Q: What does r2SCAN+rVV10 give for CsErGeSe3 (P2_1/m, No. 11)?
A: The average volume of cesium atoms by Bader partitioning is 37.2 Å^3, the average volume of erbium atoms by Bader partitioning is 15.4 Å^3, the average volume of germanium atoms by Bader partitioning is 19.5 Å^3 and the average volume of selenium atoms by Bader partitioning is 36.7 Å^3.

Task: estimate the r2SCAN meta-GGA result for Y6In2CO (Fm-3m, No. 225).
Answer: average volume of yttrium atoms by Bader partitioning 17.7 Å^3, average volume of indium atoms by Bader partitioning 44.2 Å^3, average volume of carbon atoms by Bader partitioning 18.7 Å^3 and average volume of oxygen atoms by Bader partitioning 13.7 Å^3

Task: estimate the r2SCAN meta-GGA result for Co16Ni13 (I-43m, No. 217).
Answer: average volume of cobalt atoms by Bader partitioning 10.6 Å^3 and average volume of nickel atoms by Bader partitioning 11.1 Å^3

Task: estimate the r2SCAN+rVV10 result for C16H12Cd3N2O16 (P-1, No. 2).
Answer: average volume of nitrogen atoms by Bader partitioning 11.8 Å^3, average volume of hydrogen atoms by Bader partitioning 3.0 Å^3, average volume of cadmium atoms by Bader partitioning 14.5 Å^3, average volume of carbon atoms by Bader partitioning 7.2 Å^3 and average volume of oxygen atoms by Bader partitioning 16.5 Å^3

Task: estimate the r2SCAN meta-GGA result for Zr3NbZn2 (P4/mmm, No. 123).
Answer: average volume of zirconium atoms by Bader partitioning 17.2 Å^3, average volume of niobium atoms by Bader partitioning 22.5 Å^3 and average volume of zinc atoms by Bader partitioning 20.3 Å^3

Task: estimate the r2SCAN+U result for LaCrMoO6 (P-31c, No. 163).
Answer: average volume of lanthanum atoms by Bader partitioning 19.1 Å^3, average volume of chromium atoms by Bader partitioning 7.6 Å^3, average volume of molybdenum atoms by Bader partitioning 8.3 Å^3 and average volume of oxygen atoms by Bader partitioning 13.9 Å^3

Task: estimate the r2SCAN+U result for ZnCo(PO4)(OH) (P-1, No. 2).
Answer: average volume of zinc atoms by Bader partitioning 11.2 Å^3, average volume of cobalt atoms by Bader partitioning 9.3 Å^3, average volume of hydrogen atoms by Bader partitioning 2.0 Å^3, average volume of phosphorus atoms by Bader partitioning 2.8 Å^3 and average volume of oxygen atoms by Bader partitioning 15.3 Å^3

Q: What does r2SCAN meta-GGA give for Hf2Co3CuAl2 (P3m1, No. 156)?
A: The average volume of hafnium atoms by Bader partitioning is 13.7 Å^3, the average volume of cobalt atoms by Bader partitioning is 18.0 Å^3, the average volume of copper atoms by Bader partitioning is 17.6 Å^3 and the average volume of aluminum atoms by Bader partitioning is 8.8 Å^3.